First-principles data

At the r2SCAN meta-GGA level, In4S2SeTe3 (space group #1) (-1% biaxial strain in the (010) plane) shows an elastic strain energy of 0.763 meV per atom and a direction-averaged in-plane stress σ_ip (positive for tension) of -0.379 GPa.

According to DFT (PBEsol), Cl3Cs2Tl (space group #71) (-0.75% biaxial strain in the (001) plane) has an elastic strain energy of 0.359 meV per atom and a direction-averaged in-plane stress σ_ip (positive for tension) of -0.206 GPa.

According to SevenNet-0 (machine-learned potential), CdPbS3Sn (space group #156) (+1.5% biaxial strain in the (0001) plane) has an elastic strain energy of 2.424 meV per atom and a direction-averaged in-plane stress σ_ip (positive for tension) of 1.055 GPa.

According to PET-OMat-S (machine-learned potential), As2Ga7P3Sb2 (space group #160) (+1.2% shear strain between [11-20] and [0001]) has an elastic strain energy of 0.362 meV per atom and a shearing stress (τ) of 0.395 GPa.

At the DFT (PBEsol) level, Ag2Cu2Te4Ti (space group #121) (-0.75% biaxial strain in the (001) plane) shows an elastic strain energy of 0.594 meV per atom and a direction-averaged in-plane stress σ_ip (positive for tension) of -0.502 GPa.

At the r2SCAN meta-GGA level, AuGaTe2 (space group #122) (+3.6% uniaxial strain along [110], other dimensions held) shows an elastic strain energy of 10.38 meV per atom and a uniaxial normal stress (compression negative) of 2.949 GPa.

At the DFT (PBEsol) level, La2MgO6Ti (space group #12) (-1.2% uniaxial strain along [001]) shows an elastic strain energy of 1.430 meV per atom and a uniaxial normal stress (compression negative) of -3.165 GPa.

At the GFN1-xTB (tight binding) level, wurtzite gallium nitride (+1.5% shear strain between [0001] and [1-100]) shows an elastic strain energy of 0.386 meV per atom and a shearing stress (τ) of 0.632 GPa.